Compound	Space group	Case	Functional	Remark	Result
CaZn2Al2	No. 139	neutral missing calcium atom (v_Ca), 25 atoms per supercell	optB88-vdW	-	density of states N(E) averaged over approximately E_F ± 0.4 eV 0.386 states/eV per atom
Sc4AgCu2Al	No. 166	neutral missing aluminum atom (v_Al), 32 atoms per supercell	DFT-PBEsol	-	density of states N(E) averaged over approximately E_F ± 0.4 eV 0.916 states/eV per atom
TlMnVCl6	No. 149	neutral missing chlorine atom (Va_Cl), 27 atoms per supercell	DFT (r2SCAN)	-	density of states N(E) averaged over approximately E_F ± 0.4 eV 0.206 states/eV per atom; electron spin polarization in an energy window around E_F 100 %; M_tot per cell 22 μ_B; maximum local spin moment 4.540 μ_B
BaLa2Se3	No. 164	neutral antisite lanthanum on the barium sublattice (La_Ba), 24 atoms per supercell	hybrid DFT (HSE06)	-	density of states N(E) averaged over approximately E_F ± 0.4 eV 0.418 states/eV per atom
Pt4Ni3Al2	No. 12	platinum-site palladium (Pd_Pt) (next to 4 Al, 4 Ni and 4 Pt), substituted fraction x = 1/16	DFT-PBEsol	-	density of states N(E) averaged over approximately E_F ± 0.4 eV 1.007 states/eV per atom
Nb2WAlC2	No. 156	neutral missing tungsten atom (v_W) (6-fold site), 48 atoms per supercell	TM	-	density of states N(E) averaged over approximately E_F ± 0.4 eV 0.349 states/eV per atom
Y2AgZn4Al3	No. 115	neutral missing aluminum atom (v_Al) (4-fold site), 30 atoms per supercell	DFT (LDA)	-	density of states N(E) averaged over approximately E_F ± 0.4 eV 0.462 states/eV per atom
ZrCuSi2	No. 129	-	DFT (r2SCAN)	-	density of states N(E) averaged over approximately E_F ± 0.4 eV 0.339 states/eV per atom
MnCo4In	No. 216	neutral missing indium atom (v_In), 24 atoms per supercell	hybrid DFT (HSE06)	-	density of states N(E) averaged over approximately E_F ± 0.4 eV 0.423 states/eV per atom; electron spin polarization in an energy window around E_F -35.32 %; maximum local spin moment 4.139 μ_B
NbMn	No. 221	-	HISS	-	density of states N(E) averaged over approximately E_F ± 0.4 eV 0.252 states/eV per atom
Zr4CuGa	No. 97	neutral antisite copper on the zirconium sublattice (Cu_Zr), 24 atoms per supercell	hybrid DFT (HSE06)	-	density of states N(E) averaged over approximately E_F ± 0.4 eV 0.715 states/eV per atom
CaNi3Si2	No. 191	neutral nitrogen in an interstitial position (N_i), 36 atoms per supercell	DFT (r2SCAN)	-	density of states N(E) averaged over approximately E_F ± 0.4 eV 0.488 states/eV per atom
Y6BiO12	No. 148	-	MS-PBEl	doubtful: a reported test of magnetic order or of stability may not show what is said of it	density of states N(E) averaged over approximately E_F ± 0.4 eV 0.570 states/eV per atom
W4Ag	No. 87	-	DFT (LDA)	-	density of states N(E) averaged over approximately E_F ± 0.4 eV 0.800 states/eV per atom
SnPt3SSe7	No. 156	neutral missing platinum atom (v_Pt) (site 1 of 3), 36 atoms per supercell	HSE06+D3(BJ)	-	density of states N(E) averaged over approximately E_F ± 0.4 eV 0.093 states/eV per atom
La2Zn2In3	No. 11	-	DFT-PBEsol	-	density of states N(E) averaged over approximately E_F ± 0.4 eV 0.512 states/eV per atom
CaMg8	No. 139	magnesium-site cadmium (Cd_Mg) (next to 1 Ca and 11 Mg), substituted fraction x = 1/24	DFT-PBEsol	-	density of states N(E) averaged over approximately E_F ± 0.4 eV 0.482 states/eV per atom
NbCo4Al	No. 216	-	WC	-	density of states N(E) averaged over approximately E_F ± 0.4 eV 1.344 states/eV per atom; electron spin polarization in an energy window around E_F -23.07 %; maximum local spin moment 0.484 μ_B
SrIrRh2Ga4	R-3m	Na substituting for Sr, 1 in 4	DFT (LDA)	-	density of states N(E) averaged over approximately E_F ± 0.4 eV 0.377 states/eV per atom
Pd6Al5	No. 12	palladium-site copper (Cu_Pd) (13-fold site), substituted fraction x = 1/18	r2SCAN+SOC	-	density of states N(E) averaged over approximately E_F ± 0.4 eV 0.350 states/eV per atom
HfFe4Pt	F-43m	neutral Pt-on-Fe antisite, 24-atom cell	HSE12s	-	density of states N(E) averaged over approximately E_F ± 0.4 eV 0.371 states/eV per atom; electron spin polarization in an energy window around E_F -31.45 %; M_tot per cell 46.16 μ_B; maximum local spin moment 3.349 μ_B
C15 TaCo2	Fd-3m	Al substituting for Co, 1 in 16	DFT (r2SCAN)	-	density of states N(E) averaged over approximately E_F ± 0.4 eV 1.019 states/eV per atom; electron spin polarization in an energy window around E_F 5.05 %; M_tot per cell 23.01 μ_B; maximum local spin moment 1.493 μ_B
TiNi5As	No. 123	neutral missing titanium atom (v_Ti), 28 atoms per supercell	hybrid DFT (HSE06)	-	density of states N(E) averaged over approximately E_F ± 0.4 eV 0.206 states/eV per atom
MgRhPdGa	F-43m	neutral Ga-on-Pd antisite, 32-atom cell	DFT (r2SCAN)	-	density of states N(E) averaged over approximately E_F ± 0.4 eV 0.412 states/eV per atom
Pb2Sn3HgTe6	No. 2	neutral missing tellurium atom (v_Te) (next to 2 Hg, 1 Pb and 3 Sn), 36 atoms per supercell	DFT (LDA)	-	density of states N(E) averaged over approximately E_F ± 0.4 eV 0.293 states/eV per atom
Nb2Pd9Zn	P4/mmm	neutral Zn-on-Nb antisite, 24-atom cell	hybrid DFT (HSE06)	doubtful: the average over energy may be far from the value at the Fermi level itself, and can even change the other way	density of states N(E) averaged over approximately E_F ± 0.4 eV 0.300 states/eV per atom
BaAu4In6	No. 187	indium-site lead (Pb_In) (11-fold site), substituted fraction x = 1/18	TM	doubtful	density of states N(E) averaged over approximately E_F ± 0.4 eV 0.395 states/eV per atom
VW4CN4	No. 156	neutral antisite nitrogen on the carbon sublattice (N_C), 40 atoms per supercell	DFT-PBEsol	-	density of states N(E) averaged over approximately E_F ± 0.4 eV 0.416 states/eV per atom
Sr3TaGa2O9	No. 164	gallium-site silicon (Si_Ga), substituted fraction x = 1/4	hybrid DFT (HSE06)	-	density of states N(E) averaged over approximately E_F ± 0.4 eV 0.278 states/eV per atom
Mg5Zn2In	No. 69	indium-site tin (Sn_In), substituted fraction x = 1/4	HSE12	-	density of states N(E) averaged over approximately E_F ± 0.4 eV 0.327 states/eV per atom
CuSn2S4	No. 227	neutral missing sulfur atom (v_S), 28 atoms per supercell	DFT (LDA)	-	density of states N(E) averaged over approximately E_F ± 0.4 eV 0.218 states/eV per atom
Sc4CuC2Sb	P-6m2	In substituting for Sb, 1 in 4	DFT (r2SCAN)	-	density of states N(E) averaged over approximately E_F ± 0.4 eV 0.463 states/eV per atom